Relaxed structures from a DFT study of these cases:
- bulk polar (Pca21) Hf0.5Zr0.5O2; ordered alloy, stress-free
- bulk rock-salt TiN; stress-free
- a shorted capacitor of polar (Pca21) Hf0.5Zr0.5O2 (001) between Ti-ended TiN(111) electrodes; 8 cation planes thick, ordered alloy, rock-salt TiN strained to fit the film, abrupt single-domain model

They can include metastable forms, forms that only their symmetry keeps from distorting, and reference structures, such as a clean host or a free molecule. Many lattices were held, and may come from another functional. Learned potentials proposed many of the starting structures, and made any amorphous part.

A periodic stack of film and electrode (24 Hf, 30 N, 95 O, 40 Ti and 24 Zr atoms), relaxed in r2SCAN+rVV10 with its third lattice vector free:
213
Lattice="5.2453 0 0 0.0046 15.1053 0 0.8888 -7.6904 29.9158" pbc="T T T"
Zr 2.653 12.47 0.025
O 3.49 0.751 0.659
O 0.84 1.407 0.736
O 3.48 5.865 0.686
O 0.851 6.49 0.728
O 3.534 10.885 0.82
O 0.894 11.442 0.756
O 4.081 3.419 1.06
O 1.436 3.865 1.062
O 4.124 8.468 1.114
O 1.521 13.862 1.069
O 1.484 8.862 1.211
O 4.18 13.517 1.181
Zr 2.863 -0.203 2.43
Hf 0.219 2.47 2.399
Zr 2.834 4.827 2.401
Hf 0.244 7.497 2.46
Zr 2.858 9.836 2.497
Hf 0.25 12.498 2.451
O 4.592 0.813 3.2
O 1.964 1.468 3.167
O 4.596 5.828 3.189
O 1.969 6.494 3.202
O 1.999 11.532 3.212
O 4.629 10.859 3.259
O 3.89 3.461 3.653
O 1.253 3.824 3.659
O 3.92 8.472 3.71
O 1.272 8.852 3.744
O 3.907 13.528 3.705
O 1.266 13.895 3.672
Hf 5.142 4.799 4.948
Hf 5.142 -0.235 4.961
Zr 2.523 2.446 4.951
Zr 2.525 7.478 4.997
Hf 5.156 9.835 5.011
Zr 2.539 12.526 4.989
O 3.393 0.748 5.687
O 0.767 1.439 5.707
O 3.4 5.782 5.692
O 0.767 6.471 5.731
O 3.4 10.822 5.716
O 0.781 11.51 5.746
O 4.111 -1.602 6.25
O 1.46 -1.215 6.233
O 4.109 3.428 6.209
O 1.463 3.814 6.209
O 4.106 8.464 6.259
O 1.468 8.846 6.269
Zr 2.855 -0.228 7.505
Hf 0.228 2.455 7.487
Zr 2.845 4.798 7.492
Hf 0.241 7.497 7.514
Zr 2.859 9.853 7.526
Hf 0.246 12.536 7.518
O 4.602 0.779 8.249
O 1.985 1.473 8.202
O 4.604 5.823 8.242
O 1.982 6.501 8.241
O 1.998 11.553 8.236
O 4.627 10.848 8.259
O 3.911 3.442 8.74
O 1.269 3.824 8.744
O 3.92 -1.595 8.79
O 1.277 -1.201 8.782
O 3.926 8.482 8.792
O 1.282 8.859 8.799
Zr 2.533 2.419 10.028
Hf 5.157 4.805 10.001
Zr 2.538 7.493 10.046
Hf 5.153 9.831 10.048
Zr 2.522 -2.563 10.062
Hf 5.122 -0.243 10.051
O 0.737 1.459 10.72
O 3.41 0.766 10.815
O 3.422 5.812 10.759
O 0.795 6.464 10.82
O 3.413 10.829 10.78
O 0.784 11.506 10.768
O 4.104 3.457 11.238
O 4.082 -1.598 11.346
O 1.437 -1.214 11.316
O 1.462 3.821 11.273
O 4.13 8.466 11.336
O 1.485 8.85 11.337
Hf 5.46 2.482 12.507
Zr 2.858 4.808 12.533
Hf 5.481 -2.597 12.558
Hf 5.531 7.506 12.587
Zr 2.899 9.841 12.593
Zr 2.824 -0.276 12.682
O 1.917 1.483 13.132
O 4.658 10.796 13.344
O 2.002 11.528 13.316
O 4.621 5.847 13.357
O 1.991 6.471 13.385
O 4.5 0.917 13.51
O 3.956 3.466 13.72
O 1.19 -1.216 13.816
O 1.333 3.785 13.806
O 3.988 -1.732 13.861
O 4.008 8.433 13.887
O 1.382 8.867 13.892
Zr 2.61 2.233 14.939
Hf 5.206 4.747 15.031
Zr 2.451 -2.469 15.096
Hf 5.156 9.783 15.126
Hf 4.85 -0.266 15.159
Zr 2.558 7.499 15.169
O 3.84 -3.958 16.013
O 1.011 1.132 15.952
O 1.194 -3.938 16.063
O 3.926 3.613 16.125
O 1.269 6.057 16.064
O 3.907 6.131 16.102
O 1.003 -1.467 16.305
O 1.319 3.527 16.326
O 3.774 1.151 16.448
O 1.244 8.631 16.422
O 3.915 8.641 16.406
O 3.734 -1.494 16.566
Zr 2.26 -0.072 17.222
Hf 5.131 -2.907 17.409
Hf 5.153 2.511 17.415
Zr 2.6 4.853 17.414
Hf 5.241 7.218 17.372
Zr 2.595 9.947 17.53
O 0.801 -4.498 18.653
O 3.452 -3.254 18.671
O 0.888 1.17 18.672
O 3.44 2.855 18.657
O 0.775 -1.667 18.835
O 3.361 -0.162 18.934
Ti 4.268 4.395 19.92
Ti 4.285 -4.7 20
Ti 1.727 2.878 19.968
Ti 1.624 5.95 19.957
Ti 4.221 7.414 20.04
Ti 1.575 8.983 20.036
Ti 1.67 -3.181 20.062
Ti 4.254 -1.666 20.098
Ti 1.598 -0.165 20.124
Ti 4.234 1.353 20.061
N 5.166 2.872 21.094
N 2.525 4.401 21.097
N 5.13 5.91 21.069
N 2.467 7.442 21.085
N 5.096 8.922 21.145
N 2.519 -4.678 21.174
N 5.142 -3.167 21.166
N 2.501 -1.663 21.205
N 5.109 -0.154 21.2
N 2.51 1.362 21.163
Ti 0.776 1.37 22.341
Ti 3.395 2.893 22.303
Ti 0.748 4.397 22.258
Ti 3.377 5.902 22.277
Ti 0.757 7.409 22.307
Ti 3.365 8.924 22.325
Ti 0.731 -4.668 22.357
Ti 3.384 -3.172 22.371
Ti 0.77 -1.66 22.392
Ti 3.403 -0.143 22.363
N 1.649 2.88 23.538
N 4.27 4.4 23.52
N 1.632 5.907 23.533
N 4.251 -4.679 23.596
N 1.633 -3.172 23.603
N 4.257 -1.659 23.606
N 1.633 -0.14 23.603
N 4.265 1.372 23.574
N 4.244 7.42 23.553
N 1.619 8.924 23.574
Ti 2.506 4.401 24.739
Ti 5.122 -6.192 24.822
Ti 2.503 -4.68 24.829
Ti 5.125 -3.17 24.846
Ti 2.523 1.352 24.813
Ti 5.135 2.882 24.789
Ti 5.119 5.914 24.756
Ti 2.51 7.418 24.793
Ti 2.509 -1.649 24.853
Ti 5.129 -0.14 24.855
N 3.412 2.892 25.943
N 0.799 4.388 25.913
N 3.359 -6.182 26.008
N 6.011 -4.693 26.042
N 5.997 -1.645 26.047
N 3.377 -0.143 26.032
N 5.999 1.366 26.026
N 3.383 5.915 25.954
N 5.973 7.415 26.001
N 3.386 -3.169 26.057
Ti 1.683 2.886 27.041
Ti 4.313 4.41 27.01
Ti 1.624 5.893 27.044
Ti 1.636 -6.214 27.146
Ti 4.263 -4.681 27.113
Ti 1.63 -3.173 27.118
Ti 4.261 -1.661 27.153
Ti 1.653 -0.136 27.18
Ti 4.21 1.389 27.17
Ti 4.16 7.423 27.163
O 5.201 2.975 28.243
O 2.582 4.412 28.198
O 5.02 5.884 28.439
O 2.362 7.311 28.382
O 2.37 1.437 28.488
Zr 3.416 -0.216 29.847
Hf 6.063 7.227 29.824
Zr 3.439 -5.28 29.86
Hf 6.048 -2.802 29.875
Hf 6.094 2.129 29.896
